Calculated properties

formula & symmetry & case & functional & remark & result \\
\hline
N_O-H complex near the a-HfO2/a-In2O3 interface & - & distance from interface 1 into the amorphous In2O3: 2.3 Å & DFT-r2SCAN & one site in one model; includes a wider rearrangement of the stack; the passivant doesn't stay bonded at the defect; its depth differs with its charge; not checked against measurements & H binding energy relative to interstitial H 4.9 Å into a-In2O3, positive if bound, E_F at the VBM of a-In2O3 -0.14 eV; binding energy (positive if bound) relative to interstitial H 4.9 Å into the amorphous In2O3, Fermi level at mid-gap of amorphous In2O3 -0.14 eV; hydrogen binding energy with respect to interstitial H 4.9 Å into amorphous In2O3 (positive = bound), Fermi level at the conduction-band minimum of amorphous In2O3 0.13 eV \\
bare Cu2O(111) & - & reaction InMe3 → InMe2* + Me* (dissociative adsorption), calculated in a cell of 1.24 square nanometers & r2SCAN+rVV10 & not checked against measurements; a more strongly bound state lies off this path; includes a rearrangement of the surface; the gas binds more strongly elsewhere, from where a barrier would be higher; the reference surface relaxed to a lower form; the surface rearranged as it relaxed & E_ads before reaction (negative = bound) -2.05 eV \\
gaseous C2H & - & name: ethynyl radical & G0W0@ωB97X-D3(BJ)//ωB97X-D3(BJ) & not checked against measurements & E_B of occupied level 1 (numbered from the HOMO, degenerate levels grouped) 11.7 eV; E_B of occupied level 2 (numbered from the HOMO, degenerate levels grouped) 12.2 eV; E_B of occupied level 3 (numbered from the HOMO, degenerate levels grouped) 14.6 eV; E_B of occupied level 4 (numbered from the HOMO, degenerate levels grouped) 18.8 eV; E_B of occupied level 5 (numbered from the HOMO, degenerate levels grouped) 24.6 eV; E_B of occupied level 6 (numbered from the HOMO, degenerate levels grouped) 25.2 eV \\
h-BN & P63/mmc & Si on B's site next to a vacancy of B, at the measured lattice, charge -2, atom: Si with 4 N at 1.64 to 1.92 Å, part of the defect & DFT-r2SCAN & - & Si Bader charge q (ground state) 3.04 e \\
reaction MoO2Br2* + Si* → MoO2Br* + SiBr* on Mo/Si-terminated tetragonal MoSi2(110) & - & - & harmonic transition-state theory on rev-vdW-DF2 & this method missed its lab check on barriers & base-10 logarithm of the per-site forward rate constant in s⁻¹ at 200 °C and unit coverages 5.0; base-10 logarithm of the per-site forward rate constant in s⁻¹ at 300 °C and unit coverages 6.5; base-10 logarithm of the per-site forward rate constant in s⁻¹ at 400 °C and unit coverages 7.6; 300 °C reverse rate constant per site at unit coverages, log10(k/s⁻¹) 9.5 \\
TiN(111), with a full layer of NH in the places of the next N & - & surface N atom (bonded to H and 3 Ti, and to Al of the adsorbate; donating an H bond to N; 0.2 Å above the adsorbate-free surface's top heavy atom) beside intact adsorbed AlMe2(OiPr), coverage 1.08 per nm² & r2SCAN+rVV10 & an idealized termination & N–H bond length 1.04 Å; shortest N–Ti bond length 2.11 Å; largest bonded N–Ti distance 2.25 Å; N–Al bond length to the adsorbate 1.98 Å; donated H-bond length (H···N) 2.11 Å \\
corundum (alumina) & - & complex of substitutional C on the Al site and substitutional C on the Al site (CAl–CAl), charge +3, spin 1/2, about C1 symmetry, nucleus: Al with 6 O at 1.83 to 2.00 Å, 1.89 Å from the atom with the most spin & DD-PBE0 on HSE06 geometries & the isotropic part lacks core polarization & ²⁷Al isotropic hyperfine coupling constant -24.2 MHz; ²⁷Al anisotropic hyperfine constant b (A∥ = a + 2b) 1.12 MHz \\
amorphous Ga2O3 & - & Ga atom (bonded to 5 O and 1 H; to 5 O without the defect; 2.05 Å from the defect) at interstitial H (charge -1; as H on metal; nearest metals Ga at 1.6 Å, Ga at 2.0 Å, Ga at 3.1 Å, Ga at 3.6 Å and Ga at 3.6 Å) & DFT-r2SCAN & such values missed their lab check; a learned potential made the glass; usually not the lowest form at this charge & C_Q (e²qQ/h) of ⁷¹Ga -12.4 MHz; asymmetry η_Q of the quadrupole coupling tensor 0.68 \\
4H-silicon carbide & - & substitutional Be on the C site (BeC), 4H polytype, charge +2, on the C site with 4 Si at 1.89 Å, atom: Si with 3 C at 1.86 to 2.10 Å and 1 Be at 2.44 Å, 1.8 Å from the defect & HSE06 ΔSCF on r2SCAN geometries & such values missed their lab check; the frozen core may make Si's shifts 10 to 20% too large & Si 2p core-level shift relative to the same site in the perfect crystal 0.67 eV; Si 2p core-level binding energy shift relative to the average over Si sites in the perfect crystal 0.68 eV \\
intermediate in the aqueous cleavage of the Si-N bond of Si(OSiH3)3-NHSiH3 (a cluster model of silicon oxynitride) by HF with HCl & - & 3 further explicit waters, etchant at 1 mol/L, its parts already together, associative path; at this point: adduct & ωB97M-V/SMD//B3LYP-D4 & - & Si-N WBO (bond to leaving group) 0.44; q_IAO(central Si) 1.88 e; intrinsic atomic orbital (IAO) charge of the departing nitrogen -0.93 e; Si-F Wiberg bond order (new bond) 0.49 \\
clean Mo(110) & - & band of the symmetric C-H stretch of CH3 bonded to Ga (one mode per cell) at the reacting site after the step GaMe3 → GaMe2* + Me*, cell covering 1.1 square nanometres & rev-vdW-DF2 & such values missed their lab check in r2SCAN+rVV10; the product may have lower forms & harmonic frequency ω 2936 cm-1 \\
tetragonal NbAl3 (niobium trialuminide) & I4/mmm, no. 139 & D022, uniaxial [100] tension under a fixed hydrostatic pressure of 8 GPa, all other stress components relaxed, stress and strain taken as increments from the hydrostatic state & DFT-r2SCAN & past the first instability in r2SCAN & deformation enthalpy at 15% elongation 221.3 meV/atom; deformation enthalpy at 16.2% elongation 252.0 meV/atom; deformation enthalpy at 17.5% elongation 269.2 meV/atom \\